Computed values

At the RPBE level, lateral Au diffusion within the coincidence-lattice interface of Cu(111) on Ti-terminated TiN(111) (periodic interface cell with 4:3 surface cells, 30° between the lattices, TiN strain -2.4% × -2.4%) (remark: the same calculation in r2SCAN missed its lab check; an idealized interface; may depend on the cell's width) shows a migration activation energy E_m of interstitial(cy) Au parallel to [-101] of 0.72 eV and a migration activation energy E_m of interstitial(cy) Au parallel to [1-21] of 0.72 eV.